Simulation summary

KSe8 (I-4m2) was studied in HSE06, where its volume equals 36.3 Å³/atom.
Th3S3H3IBr2 (Cm) was studied in SevenNet-0+D3(BJ) (machine-learned potential) (remark: doubtful: it relaxed to a cell whose proportions differ from the given one's by over 8%), where its shear modulus (Hill average) equals 24.08 GPa, its Young's modulus (Hill average) equals 61.74 GPa and its Poisson's ratio (Hill average) equals 0.282.
Within PET-OMat-S (machine-learned potential), Li2MgHgN2 (R3m) is found to have a volume of 12.1 Å³/atom.
Within PBEsol, PtZnSi (F-43m) is found to have a bulk modulus of 153 GPa.